Compound & Symmetry & Theory & Magnetic moment per atom [Bohr magnetons per atom] \\
\hline
PaSi3 & Pm-3m, no. 221 & DFT-r2SCAN & 0.0 \\
LiSbSn & F-43m, no. 216 & DFT-PBEsol & 0.0 \\
VP2 (vanadium diphosphide) & C2/m, no. 12 & r2SCAN+rVV10 & 0.0 \\
MnCl3 & R3 & r2SCAN+rVV10 & 0.0 \\
MgO3Pt & R3c, no. 161 & DFT-r2SCAN & 0.0 \\
Tl2O (thallium(I) oxide) & P-3m1, no. 164 & HSE06+D3 & 0.0 \\
LuMgPd2 & Fm-3m & DFT-r2SCAN & 0.0 \\
RhSb & Pnma, no. 62 & DFT-r2SCAN & 0.0 \\
GeS5Sr4 & P2_1/m, no. 11 & DFT-r2SCAN & 0.0 \\
Fe2HY & C2/m, no. 12 & DFT-r2SCAN & 1.0 \\
HBO2 & C2 & r2SCAN+D4 & 0.0 \\
AlBe3CuPd & R3m, no. 160 & DFT-r2SCAN & 0.0 \\
AcTe & Fm-3m, no. 225 & DFT-PBEsol & 0.0 \\
Ag3Cl3Cs4 & R-3m, no. 166 & vdW-DF-cx & 0.0 \\
Ga2MgSb2Te & P6_3/mmc, no. 194 & rev-vdW-DF2 & 0.0 \\
B7O12Y & P-3, no. 147 & DFT-r2SCAN & 0.0 \\
PbS4SiTl2 & Cm, no. 8 & r2SCAN+rVV10 & 0.0 \\
GeH6K2 & Fm-3m, no. 225 & r2SCAN+rVV10 & 0.0 \\
ReTcZn & I4mm, no. 107 & DFT-r2SCAN & 0.0 \\
Br4LiO2Os2 & Cm, no. 8 & optB86b-vdW & 0.0 \\
InBi & P4/nmm & DFT (LDA) & 0.0 \\
B5Mg & C2/m, no. 12 & DFT-r2SCAN & 0.0 \\
FeTe2 & Pa-3 & DFT-r2SCAN & 0.0 \\
CaSnSr & Pnma, no. 62 & DFT-HSE06 & 0.0 \\